First-principles data

Calculations on a Zn atom (bonded to 4 O; 3.30 Å from the defect) at an O vacancy (charge 0; the missing O was bonded to 1 Ga and 2 Zn; nearest metals Zn at 1.6 Å, Ga at 1.6 Å, Zn at 2.1 Å, Zn at 3.3 Å and Ga at 3.3 Å) in amorphous 1:1:2 indium-gallium-zinc oxide with r2SCAN (remark: not checked against measurements; a learned potential made the glass; includes a lasting rearrangement of the glass; with the core hole its sign may differ) yield an initial-state Zn 1s binding-energy shift (relative to its element's mean in the defect-free film) of -0.37 eV and an initial-state Zn 1s binding-energy shift (relative to the same atom without the defect) of -0.33 eV.
With ωB97X-D3(BJ), we obtain for gaseous Ti(N(CH3)2)2(CH3O)Cl a dipole moment of 4.08 D.
With LAK on r2SCAN geometries, we obtain for an In atom (neighbours O at 2.08, 2.10, 2.16 and 2.17 Å; H at 1.89 Å; nearest metal Ga at 3.22 Å; 1.89 Å from the defect) at two interstitial H from a split H2 (charge 0; as one H on metal and a hydroxyl; the metals nearest to either H are In at 1.9 Å, In at 2.0 Å, In at 2.5 Å, In at 2.6 Å and In at 2.7 Å) in amorphous In-Ga-Zn oxide (In:Ga:Zn = 10:1:1) (remark: such values missed their lab check, which had only other elements; a learned potential made the glass; the sign means little, as η is near 1) a quadrupole coupling C_Q of ¹¹⁵In of 204 MHz and a field-gradient asymmetry η of 0.92.
With PW6B95-D3(BJ)//ωB97X-D3(BJ), we obtain for the reactant complex of the gas-phase protolysis Cu(P(CH3)3)(acac) + HCOOH → Cu(P(CH3)3)(HCOO) + Hacac (singlet; Hacac: acetylacetone (enol), acac: acetylacetonate) (remark: not checked against measurements) an enthalpy at 298 K relative to the separated reactants of -62.8 kJ/mol.
Calculations on Ga on Si's site next to Mg on Si's site in 4H-SiC in P63mc (4H polytype, charge -1, Cs symmetry, local vibrational mode: the 3rd highest of 3, mostly of atoms other than the defect's Mg, in a phonon gap) with r2SCAN (remark: its lab check passed, but had no case like this; the ground state's spin is unsure) yield a harmonic wavenumber of 650 cm-1 and a harmonic wavenumber (²⁶Mg in place of ²⁴Mg at the defect's Mg) of 649 cm-1.
Calculations on an O atom (bonded to 4 Zn; 3.12 Å from the defect) at an O vacancy (charge 0; the missing O was bonded to 3 In and 1 Zn; nearest metals In at 1.7 Å, In at 2.2 Å, Zn at 2.3 Å, In at 2.7 Å and Zn at 3.4 Å) in a-InZnO (In:Zn = 2:1) with LAK on r2SCAN geometries (remark: such values missed their lab check; a learned potential made the glass; it may ionize in a larger cell) yield a quadrupole coupling C_Q of ¹⁷O of 1.82 MHz.
Calculations on an O atom (bonded to O, and to Ga and In of the surface) of intact adsorbed O2 on clean In₀.₅Ga₀.₅As(110) (surface concentration Γ = 0.69 nm⁻²) with HSE06 ΔSCF on r2SCAN+rVV10 geometries (remark: its lab check passed, but had no case like this; the alloy is an ordered stand-in; a bond of the surface opens; less sure, as electrons probably drifted into a level that the hole pulls down) yield a core-level O 1s binding energy (from the vacuum level of the adsorbate-free surface, calibrated to one measured line) of 536.30 eV.
Calculations on the C–N complex (CO–NO) in monoclinic ZrO₂ (charge +2, spin 1/2, on the O site with 3 Zr at a mean 2.09 Å and the O site with 3 Zr at a mean 2.09 Å, about C1 symmetry, nucleus: Zr with 6 O at 2.04 to 2.29 Å and 1 C at 2.41 Å, 2.41 Å from the atom with the most spin) with HSE06 (remark: not checked against measurements) yield a quadrupole coupling eQVzz/h of ⁹¹Zr of -32.3 MHz and a field-gradient asymmetry η of 0.61.
Calculations on silicon at the [11̄0] tilt Σ11 (332) symmetric coincidence-site-lattice grain boundary in FCC Cu (solute coverage of one atom per 1.20 nm²) with RPBE (remark: only its sign in r2SCAN was checked against measurements) yield a Rice-Wang change in the work of separation per solute atom (negative if embrittling) (solute at its most stable site on either fracture surface) of -0.10 eV.
Calculations on a single niobium atom on the TiN(111) surface capped by a full NH monolayer at the lattice sites of the next nitrogen layer (adsorbed without reacting with the surface) with PBEsol (remark: the same calculation in r2SCAN+rVV10 missed its lab check; rests on an intact structure that is metastable against reacting with the surface; the program warned about an electronic state; an idealized termination) yield a binding energy against the free atom (positive if bound) of 5.75 eV.
Calculations on the Ga–Mg complex (GaAl–MgAl) in alpha-Al₂O₃ (charge +2, spin 3/2, about C1 symmetry, nucleus: O with 4 Al at 1.87 to 2.02 Å, 4.59 Å from the atom with the most spin) with HSE06 yield an isotropic ¹⁷O hyperfine coupling a of -6.56 MHz, an axial ¹⁷O hyperfine coupling b (A∥ = a + 2b) of -7.50 MHz, a quadrupole coupling eQVzz/h of ¹⁷O of -0.98 MHz, a field-gradient asymmetry η of 0.81, a net spin on the atom (in its Voronoi cell) of 0.128 electrons and a net s spin on the atom (in its PAW sphere) of 0.003 electrons.
With PBEsol on HSE06 geometries, we obtain for the Mo–vacancy complex (MoIn–VIn) in c-In₂O₃ (charge +1, spin 1/2, on the In site with 6 O at a mean 2.18 Å and the In site with 6 O at a mean 2.19 Å, about C1 symmetry, nucleus: O with 4 In at 2.16 to 2.22 Å, 2.66 Å from the atom with the most spin) (remark: this charge is never the stable one) an isotropic ¹⁷O hyperfine coupling a of -1.91 MHz, an axial ¹⁷O hyperfine coupling b (A∥ = a + 2b) of -14.9 MHz and a net spin on the atom (in its Voronoi cell) of 0.092 electrons.
With HSE06, we obtain for an O-vacancy–H complex near the SiO₂/Si₀.₅Ge₀.₅(001) interface (Si₀.₅Ge₀.₅ strained to Si) (z = 0.3 Å into Si₀.₅Ge₀.₅, with z = 0 at interface 1) (remark: one site in one model; this method missed its lab check) a transition level above valence band of Si0.5Ge0.5 (+1/0) of 0.34 eV and a transition level above valence band of Si0.5Ge0.5 (0/-1) of 0.39 eV.
Calculations on the Hf–vacancy complex (HfLa–VLa) in A-La₂O₃ (charge +1, spin 1/2, about C1 symmetry, nucleus: Hf with 6 O at 2.09 to 2.17 Å, part of the defect, 3.99 Å from the atom with the most spin) with DD-PBE0 on HSE06 geometries (remark: a lower, rearranged state exists; the isotropic part lacks core polarization) yield an isotropic ¹⁷⁷Hf hyperfine coupling a of -0.34 MHz and an axial ¹⁷⁷Hf hyperfine coupling b (A∥ = a + 2b) of 0.03 MHz.
With harmonic transition-state theory on rev-vdW-DF2, we obtain for the reaction Hf(NH)Cl* + H* → Hf(NH)* + HCl* on Hf/N-terminated HfN(100) (remark: this method missed its lab check on barriers; freeing the products takes more than this barrier; the path's real top is probably higher; only an estimate, as no saddle converged; a reactant or product has no intact minimum) a log10 of the forward rate constant in s⁻¹ (200 °C, per site at unit coverages) of -17.6, a log10 of the forward rate constant in s⁻¹ (300 °C, per site at unit coverages) of -12.0 and a log10 of the forward rate constant in s⁻¹ (400 °C, per site at unit coverages) of -8.0.
Calculations on an O atom (neighbours In at 2.06 Å (which has 4 O), In at 2.18 Å (5 O), In at 2.20 Å (6 O); 3.26 Å from the defect) at an O vacancy holding one H (charge 0; as H on metal; the missing O was bonded to 2 In and 2 Ga; nearest metals Ga at 2.0 Å, Ga at 2.0 Å, In at 2.5 Å, In at 2.5 Å and In at 3.5 Å) in amorphous 2:3:1 indium-gallium-zinc oxide with r2SCAN (remark: not checked against measurements; a learned potential made the glass; this form is never the stable one in HSE06) yield an isotropic ¹⁷O hyperfine coupling of -46.3 MHz, a principal ¹⁷O hyperfine value (smallest in size) of -36.8 MHz, a principal ¹⁷O hyperfine value (middle in size) of -37.2 MHz and a principal ¹⁷O hyperfine value (largest in size) of -65.0 MHz.